crystal	space group	case	theory	remark	result
added oxygen atom in amorphous W2C	-	averaged over supercells, no ZPE correction	RPBE on rescaled r2SCAN geometries	not checked against measurements; a most stable site has a host atom moved to another place, and a lower one may have been missed; a learned potential made the glass	solution energy E_sol at the lowest-energy site (per atom, referenced to triplet O2 gas) -1.89 eV
α-Al2O3	R-3c	interstitial Ta, charge -1, spin 1, about C1 symmetry, nucleus: Al with 6 O at 1.82 to 1.98 Å, 5.03 Å from the atom with the most spin	HSE06	this charge is never the stable one; the ground state is unsure; the isotropic part lacks core polarization	smallest-magnitude principal value of the ²⁷Al hyperfine tensor 9.21 MHz; ²⁷Al principal hyperfine constant Aii (middle in magnitude) 9.24 MHz; largest-magnitude principal value of the ²⁷Al hyperfine tensor 11.1 MHz